Q: What does HSE06 give for Sr2Ba2Mg2P2BiSb (space group Cm, No. 8)?
A: The computed min. direct gap is 1.030 eV and the hole effective mass (harmonic mean over directions) is 0.383 m_e.

Task: estimate the optB88-vdW result for LaAlS3 (space group R-3c, No. 167) (+3% uniaxial strain along [1-100]) (remark: doubtful: the cells may differ in a second way, such as a distortion that only some of them made, so their differences needn't come from the stated change).
Answer: computed min. direct gap 1.407 eV

Q: What does HSE06 give for Cd3Zn3SSe5 (space group Cm, No. 8)?
A: The computed min. direct gap is 1.960 eV.

Q: What does revM06 give for chalcopyrite ZnGeP2 (space group I-42d, No. 122) (-0.5% biaxial strain in the (110) plane)?
A: The computed min. direct gap is 3.251 eV.
Experiment gives unstrained ZnGeP2 (chalcopyrite, I-42d) a smallest direct gap of 2.37 eV (300 K, A transition, pseudodirect material).

Task: estimate the evGW0@PBEsol result for ε-Bi2O3 (+2% uniaxial strain along [100], other dimensions held).
Answer: computed min. direct gap 3.183 eV and median optical excitation energy 6.986 eV
Experimentally, unstrained Bi2O3 (β, tetragonal, P-421c) has a band gap of 2.58 eV.

Task: estimate the HSE06 result for CaAl2Se2S2 (space group P-4, No. 81).
Answer: computed min. direct gap 4.579 eV

Task: estimate the HSE06 result for MgCdHg4S6 (space group Cm, No. 8) (-1.6% uniaxial strain along [100]).
Answer: computed min. direct gap 1.343 eV, strain energy per atom 1.058 meV atom⁻¹ and tension-positive uniaxial stress -0.802 GPa

Q: What does MS0 give for Mg2Cd5Se2Te5 (space group R3m, No. 160)?
A: The computed min. direct gap is 0.803 eV.